{"compound": "trigonal LaMgPd2Zn2", "space_group": "P-3m1, no. 164", "method": "r2SCAN", "magnitude of the Mg quadrupole coupling constant [MHz]": 4.57, "highest NQR transition frequency for Mg [MHz]": 1.37, "electric field gradient V_zz at Pd [×10²¹ V/m²]": 6.84, "η of the EFG at Pd": 0.00, "magnitude of the Pd quadrupole coupling constant [MHz]": 109, "highest NQR transition frequency for Pd [MHz]": 32.7}
{"compound": "tetragonal Fe3Ni", "space_group": "I4/mmm, no. 139", "method": "r2SCAN", "CIE 1976 lightness": 81, "CIELAB a*": -1, "color parameter b*": 3, "metric chroma C*_ab": 3}